* titanium orthosilicate in No. 14, (0 0 1) facet, 9.5 Å film: LDA+U EA 4.27 eV
* CdSiN2 in I-42d, (110) surface, 10.1 Å film: PBEsol EA 4.21 eV
* CsHgBrI2 in No. 11, (0 1 0) facet, 6.7 Å film: PBEsol EA 3.61 eV
* CdHgSeTe in Pmc21, (010) surface, 7.7 Å film: r2SCAN EA 4.03 eV
* Ra2GeO4 in No. 139, (0 0 1) facet, 13.3 Å film: PBEsol EA 1.00 eV
* BaAg2HfSe4 in No. 23, (0 1 0) facet, 11.4 Å film: SCAN EA 4.06 eV
* PdTeI2, sheet: HSE06 EA 5.45 eV
* ZrTeSe4 in No. 12, freestanding sheet, 1 layer: r2SCAN+rVV10 EA 4.68 eV
* hafnium(IV) telluride in No. 166, freestanding sheet, 1 layer: HSE06+D3(BJ) (remark: doubtful) EA 4.65 eV
* BaAuBiSe3 in No. 11, (0 1 0) facet, 8.5 Å film: r2SCAN (remark: doubtful: the cells may differ in a second way, such as a distortion that only some of them made, so their differences needn't come from the stated change) EA 4.30 eV
* Sn4PtS10 in C2/m, sheet, 1 layer: LDA EA 5.11 eV
* MgHN in Ama2, (110) surface, 3.5 Å film: PBEsol EA 2.51 eV